Q: What does HSE06 on r2SCAN geometries give for an O atom (bonded to 3 In; 3.71 Å from the defect) at an O vacancy (charge 0; the missing O was bonded to 1 In, 1 Ga and 1 Zn; nearest metals Zn at 1.6 Å, Ga at 1.8 Å, In at 2.5 Å, Zn at 2.6 Å and In at 3.1 Å) in reduced-density amorphous InGaZnO₄ (ρ = 5.24 g cm⁻³) (remark: such values missed their lab check; a learned potential made the glass)?
A: The ¹⁷O C_Q is 4.95 MHz.